Calculated properties

ThIrBi (F-43m), (110) surface, 4.8 Å film; r2SCAN; surface formation energy 0.99 J/m2